InGaZnO4 in the amorphous phase, Ga atom (neighbours O at 1.81, 1.85 and 1.88 Å; H at 1.60 Å; nearest metal Ga at 2.90 Å; 1.6 Å from the defect) at an O vacancy holding one H (charge +1; as H on metal; the missing O was bonded to 1 In, 2 Ga and 1 Zn; nearest metals Ga at 1.8 Å, Zn at 2.1 Å, In at 2.3 Å, Ga at 2.3 Å and Ga at 3.4 Å) by HSE06 ΔSCF on r2SCAN geometries (remark: not checked against measurements; a learned potential made the glass; without the cell's charged background, about 0.2 eV higher per unit of positive charge) → ΔE_B(Ga 2p) with respect to the pristine-film Ga average -0.18 eV
monoclinic Ga2O3, Au(Ga), charge +2, on the Ga site with 6 O at 1.94 to 2.07 Å, atom: Ga with 6 O at 1.90 to 2.17 Å, 3.2 Å from the defect by PBEsol ΔSCF on r2SCAN geometries (remark: such values missed their lab check, which had only other elements) → Ga 2p XPS chemical shift vs. the equivalent site in the defect-free crystal 0.78 eV, Ga 2p core-level binding energy shift relative to the average over Ga sites in the perfect crystal 0.71 eV